Task: estimate the r²SCAN result for the neutral point defect V(W) in χ-WCo3 (supercell of 24 atoms, under tungsten-rich conditions) (remark: doubtful: it includes the strain energy of another functional's geometry).
Answer: ΔE_f 2.79 eV

Task: estimate the r²SCAN+D3(BJ)-ATM result for the neutral point defect V(O) (next to 1 Ti and 2 Zr) in HfTiZr2O8 [C222] (36 atoms per supercell, pure elements as reference) (remark: doubtful: it includes the strain energy of another functional's geometry).
Answer: ΔE_f 6.29 eV

Q: What does PBE give for the neutral point defect W(Si) (next to 4 Ge, 4 Mo, 1 Si and 1 W) in WMoGeSi3 [P4mm] (24 atoms per supercell, pure elements as reference) (remark: doubtful: it includes the strain energy of another functional's geometry)?
A: The ΔE_f is 3.91 eV.

Task: estimate the LDA result for the neutral point defect V(Ti) in titanium disulfide [P-3m1] (supercell of 27 atoms, under sulfur-rich conditions) (remark: doubtful: it includes the strain energy of another functional's geometry).
Answer: ΔE_f 2.83 eV

Q: What does PBEsol give for the neutral point defect V(H) (site 2 of 2) in Mg3CdH5F3 [Amm2] (24 atoms per supercell, pure elements as reference)?
A: The ΔE_f is 1.13 eV.

Q: What does r²SCAN give for the neutral point defect V(Si) (next to 1 Ge and 3 Si) in GeSi3 [P3m1] (-1.5% biaxial (0001) strain, 36-atom supercell, Si-rich conditions) (remark: doubtful: it includes the strain energy of another functional's geometry)?
A: The ΔE_f is 3.74 eV.

Task: estimate the SevenNet-0 (machine-learned potential) result for the neutral point defect V(Te) (site 4 of 4) in Mo2SSeTe2 [Cm] (24 atoms per supercell, pure elements as reference) (remark: doubtful: it includes the strain energy of another functional's geometry).
Answer: ΔE_f 2.21 eV

Task: estimate the r²SCAN result for a neutral Ag vacancy in AgY [Pm-3m] (32-atom cell, Y-rich).
Answer: ΔE_f 0.73 eV

Task: estimate the MACE-MPA-0 (machine-learned potential) result for the neutral point defect V(Sb) in InAlAsSb [Pmm2] (32 atoms per supercell, pure elements as reference).
Answer: ΔE_f 2.00 eV

Task: estimate the r²SCAN result for a neutral Al vacancy (next to 6 Al, 2 Ni and 5 Pt) in Pt3NiAl4 [R3] (under -0.5% of biaxial strain in the (0001) plane ({111} on the underlying cubic axes), 32-atom cell, from the pure elements) (remark: doubtful: it includes the strain energy of another functional's geometry).
Answer: ΔE_f 3.11 eV

Task: estimate the PBEsol result for the neutral point defect Te(In) in InGaTe2 [R-3m] (28 atoms per supercell, pure elements as reference).
Answer: ΔE_f 0.74 eV

Task: estimate the LDA result for the neutral point defect V(Sb) in In3P2Sb [I-4m2] (30 atoms per supercell, pure elements as reference) (remark: doubtful: it includes the strain energy of another functional's geometry).
Answer: ΔE_f 1.85 eV

Q: What does r²SCAN give for the neutral point defect Cu(Ga) in Cu3Ga [P63/mmc] (supercell of 24 atoms, under gallium-rich conditions) (remark: doubtful: it includes the strain energy of another functional's geometry)?
A: The ΔE_f is 0.80 eV.

Task: estimate the r²SCAN result for the neutral point defect As(Sb) (site 2 of 2) in In3As2Sb [P1] (24 atoms per supercell, pure elements as reference).
Answer: ΔE_f -0.36 eV

Q: What does r²SCAN give for the neutral point defect v(O) (3-fold site) in YInV2O8 [I-4] (24 atoms per supercell, pure elements as reference)?
A: The ΔE_f is 4.70 eV.

Task: estimate the revTPSS result for the neutral point defect V(As) in In2PAs [R3m] (+3% biaxial strain in the (0001) plane (cubic {111}), 28-atom supercell, referenced to the pure elements) (remark: doubtful: it includes the strain energy of another functional's geometry).
Answer: ΔE_f 2.78 eV

Q: What does MACE-MPA-0 (machine-learned potential) give for a neutral Se-on-Pd antisite in orthorhombic PdSe2 [Pbca] (24-atom cell, Se-rich) (remark: doubtful: it includes the strain energy of another functional's geometry)?
A: The ΔE_f is 1.05 eV.

Q: What does SCAN give for the neutral point defect P(i) in B2PAs [P-4m2] (32 atoms per supercell, pure elements as reference) (remark: doubtful: it includes the strain energy of another functional's geometry)?
A: The ΔE_f is 6.51 eV.

Task: estimate the PBE result for the neutral point defect V(Te) (next to 1 Bi and 2 Sb) in a sheet of BiSbSeTe2 (20 atoms per supercell, pure elements as reference).
Answer: ΔE_f 1.45 eV

Q: What does vdW-DF-cx give for a neutral N vacancy (next to 2 Hf and 4 Zr) in Hf3Zr2N5 [C2/m] (30-atom cell, from the pure elements) (remark: doubtful: it includes the strain energy of another functional's geometry)?
A: The ΔE_f is 4.07 eV.

Task: estimate the MACE-MPA-0 (machine-learned potential) result for the neutral point defect V(C) in silicon carbide [P63/mmc] (supercell of 36 atoms, under silicon-rich conditions).
Answer: ΔE_f 1.34 eV

Task: estimate the PBE result for a neutral In vacancy in Cu2InAlSe4 [P-3m1] (32-atom cell, from the pure elements) (remark: doubtful).
Answer: ΔE_f 2.82 eV

Q: What does PBE give for the neutral point defect V(In) (next to 6 In and 6 Sc) in ScNbInC [P-6m2] (32 atoms per supercell, pure elements as reference) (remark: doubtful: it includes the strain energy of another functional's geometry)?
A: The ΔE_f is 1.41 eV.

Q: What does PBE give for the neutral point defect Li(i) in HfSnS4 [P-3m1] (24 atoms per supercell, pure elements as reference) (remark: doubtful: it includes the strain energy of another functional's geometry)?
A: The ΔE_f is -1.56 eV.

Q: What does PBE give for the neutral point defect V(O) (site 3 of 4) in GeSi3O8 [Pmmm] (36 atoms per supercell, pure elements as reference)?
A: The ΔE_f is 4.51 eV.

Task: estimate the PET-OMAD-S (machine-learned potential) result for the neutral point defect Te(Sn) (next to 6 S) in Sn2S3Te [P3m1] (24 atoms per supercell, pure elements as reference) (remark: doubtful: it includes the strain energy of another functional's geometry).
Answer: ΔE_f 1.40 eV

Q: What does PBE give for the neutral point defect V(Si) in cobalt disilicide [I4/mmm] (-1.2% biaxial (001) strain, 24-atom supercell, Si-rich conditions)?
A: The ΔE_f is 2.36 eV.

Task: estimate the MACE-MPA-0 (machine-learned potential) result for the neutral point defect V(Nb) in HfZrNb2O8 [P422] (24 atoms per supercell, pure elements as reference).
Answer: ΔE_f 2.64 eV

Q: What does PBE+D3(BJ) give for the neutral point defect V(Sn) (site 3 of 3) in Sn3S2Se4 [P3m1] (36 atoms per supercell, pure elements as reference) (remark: doubtful)?
A: The ΔE_f is 2.93 eV.

Task: estimate the LDA result for a neutral Al-on-Ti antisite (next to 2 Al, 3 As, 6 Pt and 4 Ti) in Ti2Pt2AlAs [Pmn21] (24-atom cell, from the pure elements) (remark: doubtful: it includes the strain energy of another functional's geometry).
Answer: ΔE_f 1.90 eV

Q: What does PET-OMAD-S (machine-learned potential) give for a neutral C vacancy (site 3 of 3) in Si4GeC3 [Cm] (32-atom cell, from the pure elements)?
A: The ΔE_f is 1.48 eV.

Task: estimate the WC result for a neutral Al-on-Ga antisite in GaAlN2 [P3m1] (under +0.5% of biaxial strain in the (0001) plane, 36-atom cell, from the pure elements) (remark: doubtful: it includes the strain energy of another functional's geometry).
Answer: ΔE_f -1.86 eV